non-crystalline InGaZnO₄, Zn atom (bonded to 4 O at 1.94 to 2.07 Å), pristine structure from quench run 8 | r2SCAN meta-GGA (remark: such values missed their lab check; a learned potential made the glass) | ⁶⁷Zn quadrupolar coupling constant C_Q: 24.6 MHz | electric field gradient asymmetry parameter: 0.21